Calculated properties

copper mercury oxide CuHgO$_{2}$ [C2/m], temperature: 300, grain: 50; Boltzmann equation in PET-OMat, on a structure that the potential relaxed and DFT didn't; direction-averaged lattice thermal conductivity at 300 K from the phonon BTE with a machine-learning interatomic potential: 9.63 W/(m K); phonon thermal conductivity in the direction of highest conductivity at 300 K from Boltzmann transport calculations with an ML potential: 16.88 W/(m K); κ$_{L}$ along the lowest-κ direction at 300 K (MLIP, BTE): 1.62 W/(m K); max-to-min anisotropy ratio of the phonon thermal conductivity at 300 K from BTE calculations with a machine-learned force field: 10.40; κ$_{L}$,avg (300 K, isotopically pure, BTE, MLIP): 9.71 W/(m K); average fractional linewidth Γ/ω at T = 300 K from the phonon BTE with an ML potential: 2.32 %
TaBO$_{4}$ (tantalum borate) [I4$_{1}$/amd], temperature: 300; Boltzmann equation in PET-MAD, on a structure that the potential relaxed and DFT didn't; direction-averaged lattice thermal conductivity at 300 K from the phonon BTE with a machine-learning interatomic potential: 40.60 W/(m K); phonon thermal conductivity in the direction of highest conductivity at 300 K from Boltzmann transport calculations with an ML potential: 46.67 W/(m K); κ$_{L}$ along the lowest-κ direction at 300 K (MLIP, BTE): 37.57 W/(m K); max-to-min anisotropy ratio of the phonon thermal conductivity at 300 K from BTE calculations with a machine-learned force field: 1.24; κ$_{L}$,avg (300 K, isotopically pure, BTE, MLIP): 40.75 W/(m K); average fractional linewidth Γ/ω at T = 300 K from the phonon BTE with an ML potential: 0.69 %
beryllium gallium oxide BeGa$_{2}$O$_{4}$ [I$\bar{4}$2d], temperature: 300; Boltzmann equation in PET-MAD, on a structure that the potential relaxed and DFT didn't; direction-averaged lattice thermal conductivity at 300 K from the phonon BTE with a machine-learning interatomic potential: 23.87 W/(m K); phonon thermal conductivity in the direction of highest conductivity at 300 K from Boltzmann transport calculations with an ML potential: 25.84 W/(m K); κ$_{L}$ along the lowest-κ direction at 300 K (MLIP, BTE): 22.88 W/(m K); max-to-min anisotropy ratio of the phonon thermal conductivity at 300 K from BTE calculations with a machine-learned force field: 1.13; κ$_{L}$,avg (300 K, isotopically pure, BTE, MLIP): 24.34 W/(m K); average fractional linewidth Γ/ω at T = 300 K from the phonon BTE with an ML potential: 0.62 %
P2O5 [Fdd2], temperature: 300, grain: 20; Boltzmann equation in PET-MAD, on a structure that the potential relaxed and DFT didn't; direction-averaged lattice thermal conductivity at 300 K from the phonon BTE with a machine-learning interatomic potential: 2.68 W/(m K); phonon thermal conductivity in the direction of highest conductivity at 300 K from Boltzmann transport calculations with an ML potential: 3.33 W/(m K); κ$_{L}$ along the lowest-κ direction at 300 K (MLIP, BTE): 1.75 W/(m K); max-to-min anisotropy ratio of the phonon thermal conductivity at 300 K from BTE calculations with a machine-learned force field: 1.90; κ$_{L}$,avg (300 K, isotopically pure, BTE, MLIP): 2.68 W/(m K); average fractional linewidth Γ/ω at T = 300 K from the phonon BTE with an ML potential: 2.90 %